LC-ωPBE-D3(BJ)/SMD//B3LYP-D4 gives the cleavage of the Si(OH)2-O Si-O bond in ring Si(OH)2O(SiH2O) (strained-SiO2 cluster model) by HF in the presence of H3PO4, in water (associative route in 1 M pre-associated etchant with 3 extra explicit solvent waters) (remark: this method missed its lab check) an activation free energy at 25 °C (largest rise from the reactants or any earlier minimum) of 22.4 kJ mol⁻¹ and a log₁₀(k_TST/s⁻¹) per bond (25 °C, [preassociated etchant] = 1 M) of 8.9.